Calculated properties

1. In2AlGaP3As (Amm2): r2SCAN a 4.052 Å, b-axis lattice constant 8.073 Å, lattice parameter c 11.50 Å, mass per unit volume 4.362 g/cm^3, average nearest-neighbor distance 2.437 Å
2. tetragonal NbP (I41md), -3% equibiaxial strain in (001): PBEsol lattice strain Δd/d0 of the (001) planes 3.276 %
3. Sr2InSbO6 (P4/mmm): PBE+D3(BJ) mean atomic volume 14 Å^3/atom
4. monoclinic ReW3V4Zr4 (C2/m), under uniaxial strain of +1% in the [100] direction: AM05 (remark: doubtful) average DOS within approximately ±0.4 eV of the Fermi level 0.925 states/eV per atom